First-principles data

Crystal; Case; Functional; Remark; Core-level Ga 2p3/2 binding-energy shift (relative to the substrate's own line) [eV]
bare a-InGaZnO4 surface; "surface Ga atom (bonded to 4 O, and to Cl of the adsorbate; 2.1 Å below the adsorbate-free surface's top heavy atom) beside intact adsorbed ZrCl4, coverage = 0.86/nm2"; HSE06 ΔSCF on r2SCAN+rVV10 geometries; "its lab check passed, but had no case like this; one small patch, and a learned potential made the glass"; 0.58